Task: estimate the rev-vdW-DF2 result for cyclo[CCH(O)CHCHCHCH] adsorbed on Rh(211) (remark: this method missed its lab check).
Answer: formation energy (against H2O(g), CH4(g) and H2(g)) 5.62 eV

Task: estimate the HSE06 ΔSCF on r²SCAN geometries result for a Ga-on-Zn antisite next to Li on the Zn site in InGaZnO4 (P2/m) (Ga and Zn ordered in rows, charge 0, atom: O with 2 Ga at 1.87 to 2.04 Å, 1 Zn at 1.96 Å and 1 Li at 1.97 Å, 2.0 Å from the defect) (remark: such values missed their lab check).
Answer: core-level O 1s binding-energy shift (relative to the same site in the perfect crystal) -0.38 eV and core-level O 1s binding-energy shift (relative to the mean over O's sites in the perfect crystal) -0.31 eV

Task: estimate the transition-state theory on RPBE//r²SCAN+rVV10 result for the reaction P(SiH3)3(g) + Cl* → P(SiH3)2* + SiH3Cl(g) (exchange with a surface group; the two bonds swap partners) at a surface Ge atom on Cl-covered Ge(110) (1.36 nm² cell) (remark: not checked against measurements; includes the strain of a crowded layer).
Answer: log10 of the rate of crossing the barrier in s⁻¹ (from the gas at 1 Torr, per free site, 300 °C) -34.2, log10 of the rate of crossing the barrier in s⁻¹ (from the gas at 1 Torr, per free site, 400 °C) -29.2 and log10 of the rate of crossing the barrier in s⁻¹ (from the gas at 1 Torr, per free site, 500 °C) -25.6

Q: What does ωB97X-D3(BJ) give for gaseous TaCl4(OH)⁻ (doublet, anion of: tetrachloro(hydroxo)tantalum)?
A: The highest Hirshfeld spin population on one Cl atom is 0.07 and the Hirshfeld spin population on the hydroxo ligand is 0.00.

Task: estimate the optB88-vdW//rev-vdW-DF2 result for the reaction 1/2 [IrCl3]2(g) → Ir(s) + 3/2 Cl2(g) (remark: this method missed its lab check, putting depositions too far uphill).
Answer: electronic reaction energy 0.82 eV, reaction free energy with each gas at 1 bar (200 °C) 0.20 eV, reaction free energy with each gas at 1 bar (300 °C) 0.08 eV and reaction free energy with each gas at 1 bar (400 °C) -0.04 eV

Task: estimate the r²SCAN result for the Σ5 (001) twist grain boundary in fcc Au (remark: not checked against measurements).
Answer: work of separation to the crystal's plain, relaxed faces 1.79 J/m² and work of cleaving the perfect crystal on the boundary's planes 2.10 J/m²

Q: What does transition-state theory on rev-vdW-DF2//r²SCAN+rVV10 give for the reaction Hf(NMe2)4 → C8H23HfN4* + H* (by C-H scission; Hf(NMe2)4 = tetrakis(dimethylamido)hafnium) at a full inhibitor layer of benzaldehyde (bound by benzaldehyde → C7H5O* + ½ H2; 2.5 per nm²) on Ru(0001) (clean surface) (1.57 nm² periodic slab, gas held at 10 Pa) (remark: not checked against measurements; the inhibitors move aside, over an unknown barrier; with estimated vibrations)?
A: The Arrhenius activation energy of the reaction from the adsorbed state (250 °C) is 0.29 eV, the log10 of the rate constant of the reaction from the adsorbed state in s⁻¹ (250 °C) is 5.9, the log10 of the reverse rate constant in s⁻¹ (250 °C) is 6.1 and the log10 of the reaction probability per collision (250 °C) is -6.8.

Task: estimate the r²SCAN+rVV10 result for ZrO2:Mg (Pca2₁, 3.12% cation-site substitution, 1.56% of O sites vacant for charge balance) (biaxially strained (-3%) (111) film, single Zr31MgO63 SQS, coherent polarization reversal, O-crossing path through Pbcm (cation planes traversed)) (remark: not checked against measurements).
Answer: switching barrier 101.6 meV per formula unit, energy of the reversed state relative to the start, with the dopants left in place -0.7 meV per formula unit, spontaneous polarization (half the charge switched along c) 65.5 μC/cm² and spontaneous polarization (normal to the film) 39.6 μC/cm²

Q: What does r²SCAN on r²SCAN+rVV10 geometries give for an O atom (bonded to N, and to Si of the surface) of intact adsorbed Co(CO)3(NO) on clean Si-Co-Si trilayer-terminated CoSi2(111) (coverage = 0.91/nm2) (remark: at best metastable, as a reacted form is lower)?
A: The Bader charge of O (ground state) is -0.91 e, the Bader charge of O (with the core hole, counting its charge) is -0.60 e and the adsorbate's gain of Bader electrons with the core hole (which overstates the charge transfer) is 0.66.

Task: estimate the PBEsol ΔSCF on r²SCAN+rVV10 geometries result for an N atom (in Cl4H5HfN3Ta; bonded to H, Ta and Hf) of the adsorbed product of the step Hf-N-H* + TaCl5 → Hf-N-TaCl4* + HCl (earlier: HfCl4 binds at N-H and loses Cl as HCl, then NH3 replaces the grafted group's Cl with NH2, releasing HCl (three times)) on NH2- and NH-covered beta-phase Si3N4(0001) (6.0 and 6.0 per nm², respectively) (coverage = 0.67/nm2) (remark: its lab check passed, but had no case like this; the product may have lower forms).
Answer: core-level N 1s binding energy (from the vacuum level of the adsorbate-free surface, calibrated to one measured line) 400.08 eV and core-level N 1s binding-energy shift (relative to the substrate's own line) -0.47 eV

Task: estimate the HSE06 at r²SCAN's lattice result for B on the Si site next to P on the Si site in alpha-quartz SiO2 (q = +1, point group C1).
Answer: mean distance from P to 4 O neighbours (for the defect's P) 1.530 Å and mean distance from B to 3 O neighbours (for the defect's B) 1.440 Å

Q: What does ωB97M-V//ωB97X-D3(BJ) give for gaseous SiH(NMe2) (name: (dimethylamido)hydridosilicon) (remark: not checked against measurements)?
A: The vertical ionization energy is 8.46 eV and the adiabatic ionization energy is 8.10 eV.

Q: What does transition-state theory with Eckart tunneling on PW6B95-D3(BJ)//ωB97X-D3(BJ) give for the Zn(C2H4)(C2H5) + H2 abstraction channel of the gas-phase H + Zn(C2H5)2 reaction?
A: The log10 of the rate constant in cm³ molecule⁻¹ s⁻¹ (100 °C, high-pressure limit) is -12.6, the log10 of the rate constant in cm³ molecule⁻¹ s⁻¹ (200 °C, high-pressure limit) is -12.2, the log10 of the rate constant in cm³ molecule⁻¹ s⁻¹ (300 °C, high-pressure limit) is -11.8 and the log10 of the rate constant in cm³ molecule⁻¹ s⁻¹ (400 °C, high-pressure limit) is -11.6.

Q: What does rev-vdW-DF2 give for the reaction TiCpCl2* + AlH(CH3)2Cl* → Ti(CH3)CpCl2* + AlH(CH3)Cl* on Al-terminated γ-TiAl(110) (remark: this method puts whole depositions too far uphill; a bond is so stretched that an adsorbate may be little more than its pieces)?
A: The reaction energy (each species adsorbed separately) is 0.59 eV.

Task: estimate the r²SCAN+rVV10 + harmonic transition-state theory on rescaled rev-vdW-DF2 geometries and vibrations result for inward migration of atomic oxygen at the (110) surface of copper (O coverage 1.8 atoms/nm², from the most stable surface site to the most stable subsurface site up to 2.15 Å deep).
Answer: log10 of the rate constant in s⁻¹ (200 °C) -9.0, log10 of the rate constant in s⁻¹ (300 °C) -5.2 and log10 of the rate constant in s⁻¹ (400 °C) -2.5

Task: estimate the rev-vdW-DF2 result for Al(CH3)F* on Al/Ir-terminated IrAl(110).
Answer: net Bader charge on the adsorbate 0.50 e, work function change on adsorption (one adsorbate per 1.02 nm²) -0.09 eV and highest harmonic wavenumber of the adsorbate 3014 cm-1

Q: What does optB88-vdW//rev-vdW-DF2 give for the dissociation step *Al(C2H5)I2 → *AlI2 + *C2H5 on the Al-terminated (001) facet of theta-phase CuAl2 (remark: this method puts whole depositions too far uphill)?
A: The reaction energy (each species adsorbed separately) is 0.05 eV.

Task: estimate the PBE0-D3(BJ) on r²SCAN+rVV10 geometries result for the reaction Si-CH3 + NH3 → Si-NH2 + CH4 of one molecule with one Si-CH3 bond in organosilicate glass (SiCOH) in porous form (methyl:Si = 2:3, cell formula Si27C18O45H54) (at one 1.84 Å bond picked for a low transition state and for a low product, with the attacked Si bonded to 3 O and 1 C, and the leaving C to 3 H and 1 Si at angles of 111°, 111° and 111° to the bond) (remark: barely checked against measurements; the glass is a bond-switching model; probably about 0.2 eV too low, to judge by coupled cluster on molecules).
Answer: transition-state energy (relative to the free gas and the empty glass) 1.99 eV and activation barrier (from the molecule's lowest state beside the bond) 2.37 eV

Task: estimate the RPBE//rev-vdW-DF2 result for the (11-20) surface of NbSi2 (P6_422) (outer planes as cut: NbSi2/Nb2Si2/Si2/NbSi2 at depths of 0.0/1.2/1.3/2.4 Å) (remark: not checked against measurements).
Answer: work function 4.10 eV
Experimentally, NbSi2 (P6222) has a work function of 4.2 eV.

Task: estimate the HSE06-D3(BJ)//r²SCAN+rVV10 result for the reaction [C5H5N]H* + Hf(NMe2)4 → [C5H5N]Hf(NMe2)3* + HNMe2 (Hf(NMe2)4 = tetrakis(dimethylamido)hafnium) at a full inhibitor layer of pyridine (bound by pyridine + H* → C5H6N*; 1.4 per nm²) on a-TiO2 with an OH site density of 4.1 sites/nm² (A = 1.46 nm² per cell) (remark: not checked against measurements; one patch of a glass that a learned potential made; the reference layer relaxed to a lower form).
Answer: reaction energy (from the separated reactants to the adsorbed products) -1.82 eV and reaction energy (from the separated reactants to the separated products) -1.45 eV

Q: What does DD-RSH-CAM give for Rh on the Sn site in α-SnO (P4/nmm) (remark: an unsure finite-size correction; this method missed its lab check on levels)?
A: The zero phonon line (electron capture at charge 0) is 0.35 eV.

Task: estimate the RPBE//r²SCAN+rVV10 result for the reaction SiHCl3(g) → SiHCl2* + Cl* (dissociative adsorption; SiHCl2 goes to the P atom and Cl to the Si atom) at the two atoms of one dimer (bare Si and bare P) on otherwise H-covered Si(001)-2×1 (2.36 nm² cell) (remark: r2SCAN+rVV10 missed its lab check on barriers; the saddle covers only part of the step).
Answer: activation barrier (from the adsorbed state) 0.90 eV, transition-state energy (relative to the separated reactants) 1.17 eV, reverse barrier 0.90 eV and overall barrier (largest rise from any state to a later one) 1.17 eV

Q: What does rev-vdW-DF2 with HSE06 band edges give for an interstitial Si atom in ordered Hf0.5Zr0.5O2 (P-1) (ordered compound, μi set to the pure elements) (remark: a lower state may be missing; an unsure finite-size correction; not checked against measurements)?
A: The formation energy with Fermi level in mid gap is 0.76 eV and the most stable charge with Fermi level in mid gap is 4 e.

Task: estimate the a collision-limit estimate on ωB97M-V//PBE0-D3(BJ) result for the gas-phase reaction HfCl3(OtBu) → HfCl2(OtBu) + Cl (remark: not checked against measurements).
Answer: log10 of an upper bound on the high-pressure rate constant in s⁻¹ (200 °C) -39.1, log10 of an upper bound on the high-pressure rate constant in s⁻¹ (300 °C) -29.2 and log10 of an upper bound on the high-pressure rate constant in s⁻¹ (400 °C) -22.3